Computed values

compound	space group	system	theory	photodiode cut-off frequency [GHz]	quantum efficiency at a wavelength of 940 nm [%]	efficiency-bandwidth product [GHz]	saturation photocurrent density [A/cm²]
Bi2SnS4	#166	wavelength: 940, thickness: 800, diameter: 10, bias: 2.8, gap: HSE06, bands: hse06	a photodiode's simulation (drift-diffusion, with HSE06's gap and carriers and r2SCAN+rVV10's spectrum)	15.77	100	15.71	15299.6